Calculated properties

r2SCAN+rVV10 predicts that the reaction O-H* + O-Zr(NMe2)3* → (O)2Zr(NMe2)2* + HNMe2 (later ligand exchange; following O-H* + Zr(NMe2)4 → O-Zr(NMe2)3* + HNMe2; the grafted Zr is bonded to two O and one OH of the surface) on amorphous Ta2O5 with 4.7 OH/nm² (slab model with a 1.27 nm² lateral cell) (remark: one patch of a glass that a learned potential made; the proton has already passed before the step; the saddle may be that of another motion; the starting fragment isn't quite the equation's) has a Bader charge of reacting Zr (TS) of 2.50 e and a Bader charge of reacting N (TS) of -1.05 e.